{"formula": "YAG (Y3Al5O12)", "sg": "Ia-3d", "case": "interstitial Cr", "xc": "DD-RSH-CAM", "distance from the Cr atom to its nearest neighbour, O (charge +5) [Å]": 1.59, "distance from the Cr atom to its nearest neighbour, O (charge +4) [Å]": 1.75, "distance from the Cr atom to its nearest neighbour, O (charge +3) [Å]": 1.82, "distance from the Cr atom to its nearest neighbour, O (charge +2) [Å]": 1.90, "distance from the Cr atom to its nearest neighbour, O (charge +1) [Å]": 1.92}